1. Sr5AgO6 (space group C2/m), (010) surface, 15.8 Å film: DFT (PBEsol) work function 2.0 eV
2. (100) HfSnSe$_{2}$Te$_{2}$ surface (space group No. 12), d$_{slab}$ = 6.2 Å: r2SCAN meta-GGA work function 5.6 eV
3. MoRu$_{3}$Si$_{2}$, (110) thin film, slab thickness of about 8 Å, indexed in the ordered cell, Ru atoms nearest the surface replaced with Co: HSE06 hybrid DFT work function 4.7 eV
4. (11-20) FePd$_{3}$ surface (space group No. 166), d$_{slab}$ = 8.2 Å: MS-PBEl work function 4.4 eV